Computed values

| Crystal | Symmetry | System | Theory | Remark | Result |
|---|---|---|---|---|---|
| Li5PSe4Cl2(010) | Cm | - | r²SCAN+rVV10 | - | E_vac − E_VBM 5.67 eV |
| triclinic copper(II) tungstate | - | - | r²SCAN+U | without scattering by spins | lattice thermal conductivity along the a axis at 300 K from the Boltzmann transport equation with r2SCAN+U 5.46 W/m·K; lattice thermal conductivity along the b axis at 300 K (BTE, r2SCAN+U) 8.43 W/m·K; κL along c at 300 K (r2SCAN+U, phonon BTE) 4.71 W/m·K; lattice thermal conductivity along the most conductive direction at 300 K (BTE, r2SCAN+U) 9.30 W/m·K; average lattice thermal conductivity of the isotopically pure crystal at 300 K (BTE, r2SCAN+U) 6.46 W/m·K |
| Cu2HgSiTe3Se | Cm | - | r²SCAN+rVV10 | - | largest eigenvalue of κ_lat (r2SCAN, phonon BTE, T = 300 K) 1.84 W/m·K |
| Cd2AsI | I-42d | temperature: 300 | DFT-r2SCAN | - | largest eigenvalue of κ_lat (r2SCAN, phonon BTE, T = 300 K) 0.62 W/m·K; average lattice thermal conductivity κL at 300 K without isotope scattering (Boltzmann transport equation, r2SCAN) 0.60 W/m·K; four-phonon contribution to the total scattering rate of heat-carrying phonons at 300 K (BTE, r2SCAN) 33.9 %; κ-weighted median phonon MFP (r2SCAN, BTE, 300 K) 19.6 nm; phononic thermal conductivity κph parallel to the crystallographic a axis at 300 K from the BTE at the r2SCAN level 0.58 W/m·K; BTE-calculated b-direction phonon thermal conductivity κph at 300 K in r2SCAN 0.58 W/m·K |